Simulation summary

r2SCAN ΔSCF predicts that an O atom (neighbours Ga at 1.88 Å (which has 4 O), Ga at 1.89 Å (5 O), Ga at 1.93 Å (5 O)) in low-density non-crystalline InGaZnO4 (mass density 5.53 g/cm³) (defect-free quenched configuration #7) (remark: not checked against measurements; a learned potential made the glass) has an oxygen 1s core-level binding energy minus its mean value in the film without defects of 0.44 eV.